DFT results

We ran ωB97M-V//ωB97X-D3(BJ) on anion dissociation (MoF2(NH2)⁻ → MoF(NH2) + F⁻, gas phase) (remark: not checked against measurements; a ground state's spin is unsure) and found that its fragmentation energy at 0 K is 2.96 eV. We ran r2SCAN+rVV10 on wurtzite AlN co-doped with Li (8.33% of cation sites) and P (8.33% of cation sites) (zero external stress, random alloy modelled by one Al40Li4P4N48 SQS) and found that its mean net Bader charge of Al is 2.50 e, its mean net Bader charge of Li is 0.87 e, its mean net Bader charge of P is 3.43 e and its mean net Bader charge of N is -2.44 e. We ran r2SCAN meta-GGA on an interstitial O atom (O_i) in c-boron nitride (q = +1, spin S = 1/2) and found that its on-site force constant of O along the softest direction is 11.3 eV/Å², its on-site IFC of O (intermediate axis) is 34.2 eV/Å² and its on-site force constant of O along the stiffest direction is 77.8 eV/Å². When Mg/Ti co-doped rocksalt GaN with 16.7% Mg and 16.7% Ti on the cation sites (zero external stress, random alloy modelled by one Ga32Mg8Ti8N48 SQS) is calculated with r2SCAN meta-GGA (remark: not checked against measurements), the a-axis lattice constant is 4.244 Å. When B11 ZrAg (P4/nmm) (r2SCAN structure) is calculated with HSE06 + Boltzmann transport with a constant mean free path (remark: the same calculation in r2SCAN missed its lab check), the apparent carrier concentration from the magnitude of the mean Hall coefficient at 295 K is 5.59 ×10²² cm⁻³ and the Hall mobility at 295 K divided by the mean free path in nm is 0.802 cm²/Vs. We ran HSE06-D3(BJ)//r2SCAN+rVV10 on a neutral Ge atom on Si's site in clean silicon (001) surface with a 2×1 reconstruction (2.36 nm² slab cell) (remark: r2SCAN+rVV10 missed its lab check) and found that its E_seg(9→6), negative = favourable is 0.00 eV. When conversion of surface-bound cyclo[CCCH2CH2CCCH2CH2] to cyclo[CCCH2CH2CCCH2CH] by O adatoms, with OH* as co-product, on Ir(211) is calculated with harmonic transition-state theory on r2SCAN+rVV10//rev-vdW-DF2 (remark: the same calculation in rev-vdW-DF2 missed its lab check on barriers), the common logarithm of the rate constant of the forward reaction in s⁻¹ per site, at 200 °C and unit coverages is -3.3, the common logarithm of the rate constant of the forward reaction in s⁻¹ per site, at 300 °C and unit coverages is -0.4, the common logarithm of the rate constant of the forward reaction in s⁻¹ per site, at 400 °C and unit coverages is 1.6 and the log10 of the reverse rate coefficient in s⁻¹ per surface site at 300 °C, for unit coverages of the reacting species is -2.7. We ran RPBE//PBE0-D3(BJ) on the gas-phase reaction cod → cyclo[CH2CH2CHCHCH2CHCHCH] + H (cod: 1,5-cyclooctadiene) (remark: not checked against measurements) and found that its 298 K enthalpy of reaction is 320.0 kJ mol⁻¹. When Nb2SnC MAX phase (P63/mmc) ((11-20) top surface, current along [1-100], single crystal with fully diffuse surfaces) is calculated with r2SCAN + a Boltzmann size-effect model (remark: not checked against measurements; its bulk resistivity comes from a calculation that missed its lab check), the ρ_film (5 nm, 295 K) is 22.9 μΩ-cm, the ρ_film (10 nm, 295 K) is 18.7 μΩ-cm and the ρ_film (20 nm, 295 K) is 16.3 μΩ-cm. When PH adsorbed on Ru/Si-terminated CsCl-type RuSi(110) is calculated with r2SCAN+rVV10//rev-vdW-DF2 (remark: the same calculation in rev-vdW-DF2 missed its lab check), the energy of formation from PH3(g) and H2(g) is -0.95 eV. When one Au atom on free-standing pristine monolayer h-BN, at 6% biaxial tension (where it lands, in a periodic sheet of 72 atoms) is calculated with HSE06+rVV10 on r2SCAN+rVV10 geometries, the highest occupied level relative to vacuum on the atom side is -5.25 eV and the absolute LUMO level on the vacuum scale, atom side is -3.35 eV. When the reaction O-H* + Ru(tmm)(CO)3 → O-Ru(CO)3(tmm·H)* (Ru(tmm)(CO)3 = tricarbonyl(trimethylenemethane)ruthenium) at a full inhibitor layer of trimethoxy(propyl)silane (bound by Si(nPr)(OMe)3 + H* → SiC5H13O2* + CH4O; 1.6 per nm²) on a-Ta2O5 with an OH site density of 4.7 sites/nm² (lateral cell area: 1.27 nm²) is calculated with r2SCAN+rVV10 (remark: not checked against measurements; one patch of a glass that a learned potential made; the slab has a lower form), the energy of the adsorbed products relative to the separated reactants is -0.66 eV. We ran r2SCAN+rVV10 on polar orthorhombic ZrO2 (space group 29) with cation-site Zn at 3.12% and compensating O vacancies on 1.56% of the O sublattice (film orientation (001), 0% biaxial strain, Zr31ZnO63 simulation cell, one quasi-random structure) and found that its crystal volume per cation-sublattice site is 33.91 Å^3, its mean polar displacement of the anions from their fluorite sites is 0.272 Å and its average biaxial film stress σ_f (compressive negative) is 0.0 GPa. We ran B2GP-PLYP-D3(BJ)//ωB97X-D3(BJ) on H-atom loss on electron ionization of gaseous GeH2Br (products: GeHBr⁺ + H + 2 e⁻) (remark: not checked against measurements) and found that its thermodynamic threshold energy at 0 K is 11.00 eV. When the etch step (*O)2SiF2 + CH3F(g) → (*O)SiF3 + *OCH3 (CH3F breaking the Si-O back bond) on (0001)-oriented α-quartz (SiO2) with 9.7 × 10¹⁴ geminal surface hydroxyls per cm² (periodic slab with a lateral area of 1.44 nm²) is calculated with transition-state theory on HSE06-D3(BJ)//r2SCAN+rVV10 with a CCSD(T) cluster correction (remark: r2SCAN+rVV10 missed its lab check on barriers), the log10 of the elementary-step rate per free surface site in s⁻¹ from the gas at p = 1 Torr and T = 25 °C is -52.1, the log10 of the elementary-step rate per free surface site in s⁻¹ from the gas at p = 1 Torr and T = 250 °C is -29.2, the log10 of the elementary-step rate per free surface site in s⁻¹ from the gas at p = 1 Torr and T = 600 °C is -16.8, the log10 of the rate constant in s⁻¹ for reaction from the adsorbed state at 25 °C is -48.6, the log10 of the rate constant in s⁻¹ for reaction from the adsorbed state at 250 °C is -23.3 and the log10 of the rate constant in s⁻¹ for reaction from the adsorbed state at 600 °C is -9.7. We ran PBEsol ΔSCF on r2SCAN+rVV10 geometries on a Hf atom (in C12H14Hf; bonded to 10 C, and to 2 O of the surface) of the adsorbed product of the step O-H* + O-Hf(MeCp)2(OMe)* → (O)2Hf(MeCp)2* + MeOH (earlier: Hf(MeCp)2Me(OMe) binds at O-H and loses Me as CH4) on hydroxylated monoclinic HfO2(-111), with 2.3 terminal OH and 2.3 bridging OH per nm² (coverage 0.76 per nm²) (remark: its lab check passed, but had no case like this; its calibration, in a metal, may not carry over; the product may have lower forms; less sure for a transition metal in a compound) and found that its Hf 4f7/2 BE (vs. E_vac of the adsorbate-free surface, one-point calibration to experiment) is 20.97 eV. When a surface Ti atom (bonded to 8 Si, and to O of the adsorbate; level with the adsorbate-free surface's top heavy atom; one of 2 alike) beside intact adsorbed CF3COOH on bare C54-TiSi2(001) (coverage 0.64 per nm²) is calculated with PBEsol ΔSCF on r2SCAN+rVV10 geometries (remark: its lab check passed, but had no case like this; the thin slab distorts; the surface is metastable, as it has a lower form), the E_B(Ti 2p3/2) − E_B(substrate Ti 2p3/2) is 0.53 eV. When Si-N bond scission by aqueous H3PO4 in Si(OH)3-NHSiH3 (a model cluster for Si3N4) (3 additional explicit water molecules, 1 M etchant, associative mechanism) is calculated with DLPNO-CCSD(T)/CBS//B3LYP-D4 plus ωB97M-V/SMD solvation (remark: this method missed its lab check), the G(reactant complex) − G(separated reactants) at 25 °C is 33.4 kJ mol⁻¹, the activation free energy from the separated reactants to the first transition state (Si–O bond formation) at 25 °C is 49.6 kJ mol⁻¹, the Gibbs free energy of the intermediate (adduct) relative to the separated reactants at 25 °C is 6.6 kJ mol⁻¹, the ΔG‡(TS2) with respect to the separated reactants for Si–N bond scission at 25 °C is 23.9 kJ mol⁻¹ and the ΔG of the product complex vs. separated reactants (25 °C) is -29.5 kJ mol⁻¹. When the aqueous cleavage of the Si-N bond of Si(NH2)2(OH)-NHSiH3 (a cluster model of silicon nitride) by H2O2 (keeping its O-O bond) (3 additional explicit water molecules, 1 M etchant, associative mechanism) is calculated with LC-ωPBE-D3(BJ)/SMD//B3LYP-D4 (remark: this method missed its lab check), the G(reactant complex) − G(separated reactants) at 25 °C is 11.7 kJ mol⁻¹, the activation free energy from the separated reactants to the first transition state (Si–O bond formation) at 25 °C is 63.1 kJ mol⁻¹, the free energy of intermediate 1 (adduct) at 25 °C with respect to the separated reactants is -2.8 kJ mol⁻¹, the ΔG of the second intermediate vs. separated reactants (adduct, 25 °C) is 22.0 kJ mol⁻¹, the free energy of the H-transfer transition state TS3 relative to the isolated reactants at 25 °C is 36.9 kJ mol⁻¹ and the relative Gibbs energy of intermediate 3 (adduct, 25 °C, separated reactants = 0) is 23.0 kJ mol⁻¹. When one Cl atom on free-standing monolayer h-BN with a divacancy (at the penetration transition state) is calculated with r2SCAN+rVV10 (remark: bonds of the sheet break open; within the noise), the harmonic wavenumber of the guest with the sheet held still (3rd highest mode, negative if imaginary) is -92 cm-1. We ran DFT (PBEsol) on the Sc adatom on Al-terminated CsCl-type ScAl(100) (ideal cut, lowest-energy termination) (remark: not checked against measurements; its lowest form is Sc on Al's site plus Al adatom) and found that its E_f,eff (300 °C, stoichiometric bulk reference) is 0.85 eV. When gaseous V(NEtMe)2 (name: bis(ethylmethylamido)vanadium) is calculated with ωB97X-D3(BJ), the centre-to-ligand V–N distance is 1.942 Å and the N–V–N valence angle is 175 degrees. When the N-vacancy pair (N_O–V_In) in monoclinic IGZO (InGaZnO4) (No. 10) (Ga and Zn ordered in rows, charge +2, C1 symmetry, local vibrational mode: the highest of 3) is calculated with HSE06 at r2SCAN's lattice (remark: its lab check passed, but had no case like this), the harmonic frequency ω is 1382 cm⁻¹. When I-atom loss on electron ionization of gaseous RuI2 (products: RuI⁺ + I + 2 e⁻) is calculated with ωB97M-V//ωB97X-D3(BJ) (remark: not checked against measurements; includes a large, rough spin-orbit shift), the thermodynamic threshold energy at 0 K is 10.45 eV.